First-principles data

[PBEsol + Landauer transport] interstitial carbon at the Σ3 (111)[11̄0] symmetric tilt grain boundary in RuAl with the CsCl structure, GB solute coverage = 1.62 atoms nm⁻² (remark: the same calculation in r2SCAN missed its lab check on pure metals' clean boundaries; the solute hardly binds there; the solute's site lies off the boundary plane; may not be converged): solute-induced increase in specific grain boundary resistance = -0.030 fΩ m², specific resistance = 1.47 fΩ m², mean electron reflectance = 67.1 %, ballistic Landauer conductance per unit area = 0.4563 ×10¹⁵ S/m²
[r2SCAN + Landauer transport] interstitial boron at the Σ3 (112)[11̄0] symmetric tilt grain boundary in NiAl with the CsCl structure, GB solute coverage = 2.49 atoms nm⁻² (remark: this method missed its lab check on pure metals' clean boundaries; may not be converged): solute-induced increase in specific grain boundary resistance = 0.163 fΩ m², specific resistance = 0.454 fΩ m², mean electron reflectance = 32.2 %, ballistic Landauer conductance per unit area = 0.7097 ×10¹⁵ S/m²
[r2SCAN + Landauer transport] hcp-Ru Σ7 (0001) twist GB with C at the boundary, interstitial occupancy, solute areal density of 0.75×10¹⁴ cm⁻² (remark: this method missed its lab check on pure metals' clean boundaries; the solute changed the boundary's structure; may not be converged): solute-induced increase in specific grain boundary resistance = -0.025 fΩ m², specific resistance = 0.602 fΩ m², mean electron reflectance = 50.4 %, ballistic Landauer conductance per unit area = 0.8363 ×10¹⁵ S/m²
[LDA + Landauer transport] Mn at the Σ13 (510)[001] symmetric tilt grain boundary in fcc Cu, substituting for Cu, 1.02 solute atoms per nm² (remark: the same calculation in r2SCAN missed its lab check on pure metals' clean boundaries; the functionals differ widely on the added resistance; what a magnetic solute adds depends strongly on the functional; may not be converged): solute-induced increase in specific grain boundary resistance = 0.035 fΩ m², specific resistance = 0.143 fΩ m², mean electron reflectance = 14.0 %, ballistic Landauer conductance per unit area = 0.9750 ×10¹⁵ S/m²